Calculated properties

When a surface Co atom (bonded to 9 Co, and to Ti of the adsorbate; 0.2 Å below the adsorbate-free surface's top heavy atom) beside intact adsorbed TiCl4 on clean Co(0001) (coverage 1.19 × 10¹⁴ cm⁻²) is calculated with r²SCAN ΔSCF on r²SCAN+rVV10 geometries (remark: its lab check passed, but had no case like this; about the mean of a spin-split line), the core-level Co 2p3/2 binding-energy shift (relative to the substrate's own line) is 0.17 eV, the initial-state part of the Co 2p3/2 shift (relative to the substrate's own line) is -0.03 eV and the final-state (screening) part of the Co 2p3/2 shift (relative to the substrate's own line) is 0.20 eV. We ran G0W0@ωB97X-D3(BJ)//ωB97X-D3(BJ) on gaseous YCl2(NEt2) (name: dichloro(diethylamido)yttrium) (remark: not checked against measurements) and found that its binding energy of occupied level 13 (counted from the highest, with levels of like energy grouped) is 16.2 eV, its binding energy of occupied level 14 (counted from the highest, with levels of like energy grouped) is 16.7 eV, its binding energy of occupied level 15 (counted from the highest, with levels of like energy grouped) is 16.7 eV, its binding energy of occupied level 16 (counted from the highest, with levels of like energy grouped) is 19.5 eV, its binding energy of occupied level 17 (counted from the highest, with levels of like energy grouped) is 21.1 eV and its binding energy of occupied level 18 (counted from the highest, with levels of like energy grouped) is 23.3 eV. When As on Si's site next to Hf on Si's site in alpha-quartz SiO2 in P3221 (charge 0, spin 1/2, about C1 symmetry, nucleus: Si with 4 O at 1.61 to 1.62 Å, 3.11 Å from the atom with the most spin) is calculated with r²SCAN on HSE06 geometries (remark: this charge is never the stable one), the net spin on the atom (in its Voronoi cell) is 0.009 electrons. When the etch step (*O)SiF3 + HF(g) + HF(g) → *OH + HF(g) + SiF4(g) (HF breaking the last Si-O back bond, with a second HF as the proton's relay; once the site has reacted with 2 HF; the site also has a dative bond to *NH2) on a-Si2N2O with coverages of 1.7 nm⁻² for NH2, 3.4 nm⁻² for OH and 3.4 nm⁻² for NH (Si with initial-state bonds to F at 1.64, 1.64 and 1.67 Å, to N at 1.75 Å and to O at 1.77 Å, 1.77 Å bond cleaving, in a 1.18 nm² cell) is calculated with HSE06-D3(BJ)//r²SCAN+rVV10 (remark: not checked against measurements; its edge-sharing tetrahedra may be unusually reactive; one patch of a glass that a learned potential made; one site of one small amorphous model; the reference surface relaxed to a lower form; the surface is metastable, as it has a lower form), the reaction energy (from the separated reactants to the separated products) is -0.21 eV. We ran a mean-field microkinetic model on RPBE//rev-vdW-DF2 (worse than guessing on published processes) on thermal ALD of NiSi on Ni/Si-terminated NiSi(010) (axes b < a < c) from Ni(acac)2, then SiHCl3, then H2 (doses: 10 Pa for 2 s then 100 Pa for 10 s then 100 Pa for 10 s, with 5 s purges, acac: acetylacetonate) (remark: this model missed its lab check; may include a sideways shift of the top layer, which this method favours; the precursor already loosens a ligand as it lands; the model has no sink for the precursor's carbon, so any that stays limits growth; some by-products' volatility is assumed; saturation is unsure, as dense layers rebuild the surface; no growth of NiSi, with solid SiO2 favoured; that may be false, as this functional puts deposition too far uphill; not yet steady) and found that its net Ni growth per cycle (100 °C) is 0.00 atoms/nm², its net Si growth per cycle (100 °C) is 0.00 atoms/nm², its net Ni growth per cycle (300 °C) is 0.00 atoms/nm² and its net Si growth per cycle (300 °C) is 0.00 atoms/nm². We ran TASK on r²SCAN geometries on Al_Zn-doped MgZnO2 (Pmc21) at 12.5% site fraction, 2.6×10²¹ Al/cm³ (ordered alloy, neutral dopants in a periodic supercell, undoped r2SCAN lattice parameters, without SOC) (remark: not checked against measurements) and found that its Fermi level above the conduction band edge (undoped host with as many electrons in jellium) is 1.511 eV. When Re at the coincidence interface of Cu(111) with Ru(0001) (substituting on the most compressed Cu site, one solute atom per 0.72 nm², matched at 13:12 surface cells, rotated by 16.1°, Ru strained by -2.7% and -2.7%) is calculated with DFT-r2SCAN (remark: not checked against measurements; an idealized interface, with no sites tried inside the Ru), the segregation energy from a substitutional site in bulk Cu (negative if bound) is -0.08 eV. When an In atom (bonded to 7 O; 3.36 Å from the defect) at an O vacancy holding two H (charge +2; as one H on metal and a hydroxyl; the missing O was bonded to 1 In and 2 Ga; nearest metals Ga at 1.9 Å, In at 2.2 Å, Ga at 2.5 Å, Ga at 2.8 Å and Ga at 3.6 Å) in a-In-Ga-O (cation ratio In:Ga = 1:2) is calculated with LAK on r²SCAN geometries (remark: such values missed their lab check, which had only other elements; a learned potential made the glass), the quadrupole coupling C_Q of ¹¹⁵In is 273 MHz. We ran DD-PBE0 on an O vacancy with one H inside, in amorphous InGaSnZnO of composition In:Ga:Sn:Zn = 2:1:1:2 (site-averaged) (remark: a learned potential made the glass; not checked against measurements; in r2SCAN it would probably ionise first at some sites) and found that its lowest single-hop barrier (charge +1, from H on metal to a hydroxyl) is 1.33 eV. We ran DFT-r2SCAN on an In atom (bonded to 5 O and 1 H; to 5 O without the defect; 2.22 Å from the defect) at an O vacancy holding one H (charge -1; as H on metal; the missing O was bonded to 2 In, 1 Ga and 1 Zn; nearest metals Ga at 1.9 Å, Zn at 2.1 Å, In at 2.2 Å, In at 2.4 Å and In at 3.6 Å) in amorphous indium gallium zinc oxide with an atomic ratio of In:Ga:Zn = 3:2:1 (remark: such values missed their lab check, which had only other elements; a learned potential made the glass; it may ionize in a larger cell; metals trap two of the electrons, and in HSE06 such forms are almost never as stable as charge +1) and found that its quadrupole coupling C_Q of ¹¹⁵In is -288 MHz and its field-gradient asymmetry η is 0.38. We ran DD-RSH-CAM on Re at the Zr position in hafnium zirconate in Cmmm, no. 65 and found that its emission width at 300 K (electron capture at charge +1) is 0.78 eV. When the band of the C-H stretch of CH3 bonded to N (the 3rd highest in wavenumber of 4 such; 3 modes per cell) at the reacting site after the step Ti(NMe2)4 → Ti(NMe2)3* + NMe2* on clean Ru(0001) (cell area 1.0 nm²) is calculated with DFT-PBEsol (remark: such values missed their lab check in r2SCAN+rVV10; the product may have lower forms), the harmonic wavenumber (intensity-weighted mean) is 2709 cm-1. We ran r²SCAN+rVV10//rev-vdW-DF2 on the reaction Ir(cod)(Cp)* → Ir(Cp)* + cod* on Ir(211) precovered with 7.7 CO per nm² (1.82 nm² cell, cod: 1,5-cyclooctadiene) (remark: the same calculation in rev-vdW-DF2 missed its lab check on clean surfaces' barriers; the barrier may be too high, as the path starts above the reactants' lowest state; the clean surface was searched harder than the layer; no saddle was found on the path; it binds differently on the clean surface; the clean surface's value is doubtful) and found that its energy of the proposed path's top less that on the clean surface, both relative to the gas is 3.48 eV. We ran LAK on r²SCAN geometries on a Ga atom (bonded to 4 O; 3.63 Å from the defect) (the higher in coupling of 2 such) at an O vacancy holding one H (charge -1; as H on metal; the missing O was bonded to 3 Ga; nearest metals Ga at 1.6 Å, Ga at 1.8 Å, Ga at 2.5 Å, Ga at 3.4 Å and Ga at 3.6 Å) in a-In-Ga-O (cation ratio In:Ga = 1:5) (remark: such values missed their lab check; a learned potential made the glass; metals trap two of the electrons, and in HSE06 such forms are almost never as stable as charge +1) and found that its quadrupole coupling C_Q of ⁷¹Ga is 32.9 MHz. We ran DFT-r2SCAN on an O atom (bonded to 2 In and 2 Zn; 3.24 Å from the defect) at an O vacancy (charge +2; the missing O was bonded to 3 In; nearest metals In at 2.1 Å, In at 2.3 Å, In at 2.4 Å, In at 3.0 Å and In at 3.2 Å) in amorphous indium gallium zinc oxide with an atomic ratio of In:Ga:Zn = 5:1:6 (remark: not checked against measurements; a learned potential made the glass; without the cell's charged background, about 0.2 eV higher per unit of positive charge; with the core hole its sign may differ) and found that its initial-state O 1s binding-energy shift (relative to its element's mean in the defect-free film) is 0.40 eV and its initial-state O 1s binding-energy shift (relative to the same atom without the defect) is 0.37 eV. We ran r²SCAN-D4//ωB97X-D3(BJ) on the gas-phase addition MoOCl3 + N2H4 → Mo(NH2NH)(OH)Cl3 (remark: not checked against measurements) and found that its activation enthalpy at 298 K (from separated reactants, doublet path) is 20.2 kJ/mol.